r2SCAN+rVV10 run on ordered Mg0.5Cd0.5S (space group P3m1, #156) finished: average volume per atom = 23.7 Å3/atom
r2SCAN+rVV10 run on HgTe6 (space group C2, #5) finished: average volume per atom = 33.5 Å3/atom
r2SCAN+rVV10 run on VAg3S4 (space group P-43m, #215) finished: average volume per atom = 26.0 Å3/atom
DFT (r2SCAN) run on BaThFe6Ir2Sb24 (space group R-3) finished: average volume per atom = 22.9 Å3/atom
HSE06+D3 run on HgCu2SiTe4 (space group I-42m, #121) finished: average volume per atom = 26.7 Å3/atom
DFT (r2SCAN) run on Zr2Si2AsSe (space group P4mm, #99) finished: average volume per atom = 18.3 Å3/atom
DFT (r2SCAN) run on RhReHf2 (space group Fm-3m, #225) finished: average volume per atom = 17.2 Å3/atom
DFT-PBEsol run on W5Ge3 (space group I4/mcm) finished: average volume per atom = 15.2 Å3/atom